First-principles data

revTPSS gives trigonal IrAgCoCu (P3m1, No. 156) a net magnetic moment of 0.6 μB/atom.
PBEsol gives BaVAs2O8 (C2/m) (+1% biaxial strain in the (001) plane) a net magnetic moment of 0.1 μB/atom.
r²SCAN predicts that CrRhNi2 (F222) (remark: doubtful) has a net magnetic moment of 0.0 μB/atom.
PBEsol gives hexagonal Mn$_3$N (P6$_3$22, No. 182) a net magnetic moment of 0.6 μB/atom.